Simulation summary

Within r2SCAN+rVV10, polar orthorhombic ZrO2 (space group 29) with cation-site Sc at 6.25% and compensating O vacancies on 1.56% of the O sublattice ((111) growth plane, -2% biaxial strain, disorder represented by a single quasi-random Zr30Sc2O63 supercell) is found to have an average Bader charge per Sc atom of 2.11 e, an average Bader charge per Zr atom of 2.68 e and an average Bader charge per O atom of -1.34 e.